Simulation summary

formula  symmetry  system  theory  remark  result
NaCeSe2  R-3m  -  r2SCAN+rVV10  -  highest phonon frequency 214 cm-1; highest longitudinal phonon frequency at gamma 214 cm-1; mean phonon frequency 125 cm-1; Debye temperature of the mean phonon frequency 240 K; widest phonon gap 0 cm-1; zero point energy 23.2 meV/atom
monoclinic Zn3Se2S  Cc, no. 9  temp. 300 K  r2SCAN  -  lattice thermal conductivity within one 100 nm grain (a) 6.0 W/(m K); lattice thermal conductivity within one 100 nm grain (b) 5.3 W/(m K); lattice thermal conductivity within one 100 nm grain (c) 5.8 W/(m K)
hexagonal Ba7Cl2F12  P-6, no. 174  free holes  HSE06 + spin-orbit coupling  The holes are so heavy that they may hop rather than move in bands, which the calculation assumes  Seebeck coefficient at 600 K (doping 1e+18 per cm³) 724 μV/K; Seebeck coefficient at 600 K (doping 1e+19 per cm³) 526 μV/K; Seebeck coefficient at 600 K (doping 1e+20 per cm³) 327 μV/K; Seebeck coefficient at 600 K (doping 1e+21 per cm³) 130 μV/K
monoclinic PtNi2F8  C2/m, no. 12  -  HSE06  -  electronic permittivity 2.80; refractive index 1.67; birefringence 0.104; reflectance below the gap 0.063; electronic polarisability 11.6 Å³ per formula unit
monoclinic SiTeS  P21/c, no. 14  temp. 600 K  r2SCAN+rVV10  -  frequency below which heat is carried in 100 nm grains (50%) 32 cm-1; frequency below which heat is carried in 100 nm grains (90%) 352 cm-1
tetragonal PaAcS4  P4/mmm, no. 123  temp. 600 K  r2SCAN+rVV10  -  frequency below which heat is carried (50%) 48 cm-1; frequency below which heat is carried (90%) 200 cm-1
SrGeN2  C2/c  at 600 K  r2SCAN  -  lattice thermal conductivity 1.8 W/(m K); isotopically pure lattice thermal conductivity 1.8 W/(m K); lattice thermal conductivity in 100 nm grains 1.6 W/(m K); lattice thermal diffusivity 0.66 mm²/s; isochoric heat capacity 2.71 MJ/(m³ K); heat capacity weighted anharmonic linewidth percent of frequency 4.0
PtP2S6  R3  at 600 K  r2SCAN+rVV10  -  frequency below which heat is carried (50%) 50 cm-1; frequency below which heat is carried (90%) 87 cm-1